{"compound": "Al2O3", "system": "recoiling O atom, corundum structure, bonded to 4 Al, 190-atom cell at 0 K, kicked about 3° off [10-10], 39° from pointing at a bonded neighbour, on a line that passes 0.2 Å from the O atom 2.9 Å ahead, one trajectory after a recoil of 56.3 eV", "method": "HSE06 on r2SCAN geometries", "remark": "not checked against measurements", "trajectory's peak potential energy above that of the defect-free crystal [eV]": 39.71}
{"compound": "Ge", "space_group": "Fd-3m, cubic", "system": "knocked-on germanium atom, E_PKA = 17.2 eV, single run, coordination 4 Ge, 144-atom box, 0 K, recoil angle ≈3° to [100] and 52° to a PKA-to-neighbor bond vector, impact parameter b = 1.9 Å for Ge 1.5 Å ahead", "method": "r2SCAN molecular dynamics", "potential energy relative to the perfect crystal at 6.33 fs [eV]": 1.00, "potential energy relative to the perfect crystal at 8.05 fs [eV]": 1.54, "potential energy relative to the perfect crystal at 11.58 fs [eV]": 2.80, "potential energy relative to the perfect crystal at 19.16 fs [eV]": 4.96, "potential energy relative to the perfect crystal at 27.49 fs [eV]": 5.62, "potential energy relative to the perfect crystal at 40.62 fs [eV]": 5.82}
{"compound": "GaAs", "space_group": "F-43m, cubic", "system": "knocked-on arsenic atom, E_PKA = 13.1 eV, single run, coordination 4 Ga, 144-atom box, 0 K, recoil angle ≈3° to [100] and 52° to a PKA-to-neighbor bond vector, impact parameter b = 1.9 Å for Ga 4.3 Å ahead", "method": "DFT-r2SCAN", "remark": "not checked against measurements", "trajectory's peak potential energy above that of the defect-free crystal [eV]": 11.16}
{"compound": "Si", "space_group": "Fd-3m", "system": "recoiling Si atom, bonded to 4 Si, 144-atom cell at 0 K, kicked about 3° off [211], 22° from pointing at a bonded neighbour, on a line that passes 0.9 Å from the Si atom 2.2 Å ahead, one trajectory after a recoil of 15.7 eV", "method": "DFT-r2SCAN", "remark": "not checked against measurements", "trajectory's peak potential energy above that of the defect-free crystal [eV]": 13.79}
{"compound": "AlN", "space_group": "P63mc", "system": "recoiling Al atom, wurtzite structure, bonded to 4 N, 192-atom cell at 0 K, kicked along [-0.7 1 -0.3 0.12], 50° from pointing at a bonded neighbour, on a line that passes 0.8 Å from the Al atom 3.0 Å ahead, one trajectory after a recoil of 39.1 eV", "method": "r2SCAN molecular dynamics", "potential energy relative to the perfect crystal at 35.9 fs [eV]": 25.77, "potential energy relative to the perfect crystal at 55.24 fs [eV]": 26.83, "potential energy relative to the perfect crystal at 82.25 fs [eV]": 26.42, "potential energy relative to the perfect crystal at 121.45 fs [eV]": 24.59, "potential energy relative to the perfect crystal at 182.73 fs [eV]": 21.87, "potential energy relative to the perfect crystal at 270.38 fs [eV]": 19.57}
{"compound": "SiO2", "system": "knocked-on oxygen atom, low-quartz structure, supercell of 180 atoms at 0 K, struck atom bound to 2 Si and launched with 22.6 eV along [0.45 0.55 -1 -0.62], 48° from the vector to a bonded atom, O at forward distance 4.5 Å and lateral offset 0.6 Å, one simulation", "method": "HSE06 on r2SCAN geometries", "remark": "not checked against measurements", "trajectory's peak potential energy above that of the defect-free crystal [eV]": 16.67}
{"compound": "SiC", "space_group": "P63mc", "system": "recoiling Si atom, 4H polytype, on one of the polytype's inequivalent sites, bonded to 4 C, 192-atom cell at 0 K, kicked about 3° off [10-10], 17° from pointing at a bonded neighbour, on a line that passes 0.5 Å from the C atom 1.8 Å ahead, one trajectory after a recoil of 24.8 eV", "method": "DFT-r2SCAN", "remark": "not checked against measurements", "trajectory's peak potential energy above that of the defect-free crystal [eV]": 21.50}
{"compound": "SiGe", "space_group": "F-43m, cubic", "system": "knocked-on silicon atom, E_PKA = 18.8 eV, single run, coordination 4 Ge, 144-atom box, 0 K, recoil angle ≈3° to [100] and 53° to a PKA-to-neighbor bond vector, impact parameter b = 1.8 Å for Ge 4.2 Å ahead", "method": "r2SCAN molecular dynamics", "potential energy relative to the perfect crystal at 416.15 fs [eV]": 12.92, "potential energy relative to the perfect crystal at 622.75 fs [eV]": 11.47}